First-principles data

According to DFT-PBEsol, a (010) slab of arsenopyrite-type FeSSb (d_slab = 8.8 Å) (remark: doubtful) has a surface formation energy of 1.21 J/m^2.

At the DFT-PBE level, a (11-20) slab of S2ScTl (P63/mmc, hexagonal) (d_slab = 7.6 Å) shows a surface formation energy of 0.46 J/m^2.

According to SevenNet-l3i5 (machine-learned potential), a (010) slab of GeSb2SnTe5 (Cm, monoclinic) (d_slab = 9.1 Å) has a surface formation energy of 0.13 J/m^2.

According to SevenNet-l3i5 (machine-learned potential), a (11-20) slab of Pb2SSe (R-3m, rhombohedral) (d_slab = 6.5 Å) has a surface formation energy of 0.50 J/m^2.

According to r2SCAN+rVV10, a (010) slab of Cd2Hg3Se2Te3 (Cm, monoclinic) (d_slab = 9.2 Å) (remark: doubtful: it includes the strain energy of another functional's geometry) has a surface formation energy of 0.30 J/m^2.

According to DFT-PBEsol, a (100) slab of Fe2GaN (P21, monoclinic) (d_slab = 12.2 Å) has a surface formation energy of 0.97 J/m^2.

According to DFT-r2SCAN, a (010) slab of PdSeTe (P21/c, monoclinic) (d_slab = 12.8 Å) (remark: doubtful: it includes the strain energy of another functional's geometry) has a surface formation energy of 0.39 J/m^2.

At the PET-OMAD-S (machine-learned potential) level, the (010) surface of PbZnS2 (Cm) (7.6 Å film) (remark: doubtful: the cells may differ in a second way, such as a distortion that only some of them made, so their differences needn't come from the stated change) shows a surface formation energy of -0.02 J/m^2.